First-principles data

Sr₃AlN₃ (P2₁/c, #14), (011) face / r²SCAN+rVV10 (remark: may be polar) / surface energy σ 0.93 J/m^2
Hg₃Zn₃Se₄S₂ (P4̄2₁m, #113) / DFT (r2SCAN) / clamped-ion permittivity ε∞ computed with the r2SCAN functional 7.90
Li₄Zn₅Ga₂SiAs₈ (P4̄2m, #111) / DFT (r2SCAN) / density ρ 4.84 g/cc / energy relative to competing phases 41 meV/atom / crystal binding energy relative to isolated atoms 2.83 eV per atom
LiYMgB2N4 (P2/m) / DFT (r2SCAN) / bulk modulus B0 104 GPa
LiGe3P3 (P4/m) / r²SCAN+rVV10 / atomic volume 22.7 A^3/atom
Sc₃Zr₂Bi₃ (P6₃/mcm, #193) / r²SCAN+rVV10 / density ρ 8.18 g/cc / crystal binding energy relative to isolated atoms 4.68 eV per atom / D(EF) 0.454 per eV per atom
BaLa₃GeN₂ (Cmcm, #63), (131) face / DFT (r2SCAN) / surface energy σ 0.55 J/m^2
SmPd₂Pb (P6₃/mmc, #194), (101̄3) face / DFT (r2SCAN) / surface energy σ 1.05 J/m^2